Q: What does rev-vdW-DF2 give for outdiffusion of fluorine at the Mo3Si(110) surface with Si termination (surface coverage of 4.4 F atoms per nm², 3 per supercell, most weakly adsorbed atom going from its most favorable site no deeper than 2.15 Å to its most favorable surface site, the rest left on the surface) (remark: not checked against measurements; only for the fall into a nearer minimum, so the whole way out may be far slower; the saddle leads to a state with another adatom moved)?
A: The pre-exponential factor at 300 °C is 7.2e+12 s⁻¹.